| Crystal | Space group | Case | Method | Remark | Surface energy [J/m2] |
|---|---|---|---|---|---|
| MgCd4O5 | I4/mmm | (110) surface, 6.9 Å film | SevenNet-0 (machine-learned potential) | - | 0.49 |
| SrZn3 | R-3m | (11-20) surface, 6.5 Å film | r2SCAN meta-GGA | - | 0.85 |
| Sr2ZnNAs | P21/m | (100) surface, 13.0 Å film | DFT (PBEsol) | - | 0.62 |
| zinc-blende AlAs | F-43m | (110) surface, 16.1 Å film | DFT (PBEsol) | - | 0.81 |
| Ag2 Ga2 S1 Se3 | C2 | (100) slab, 5.4 Å thick film | r2SCAN meta-GGA | - | 0.72 |
| CsO2Cl | Cmcm | (100) surface, 16.2 Å film | PBEsol+D3 | doubtful: it includes the strain energy of another functional's geometry | 0.37 |
| HgTl | Pm-3m | (110) surface, 13.3 Å film | r2SCAN+SOC | - | 0.28 |
| Fe2 Ge1 | P-62m | (10-10) slab, 17.1 Å thick film | PET-OMat-S (machine-learned potential) | - | 1.61 |
| Cs5CuSb2 | R-3m | (11-20) surface, 9.5 Å film | r2SCAN meta-GGA | - | 0.28 |
| Al3 Ir1 Nb2 | P6₃/mmc | (10-10) slab, 13.4 Å thick film | CHGNet 0.3.0 (machine-learned potential) | - | 1.08 |
| Co1 Ge3 Ti4 | I4/mcm | (101) slab, 8.8 Å thick film | DFT (PBEsol) | - | 1.96 |
| Al1 Cu1 La1 Si2 | I-4m2 | (100) slab, 4.1 Å thick film | PET-OMat-S (machine-learned potential) | - | 1.05 |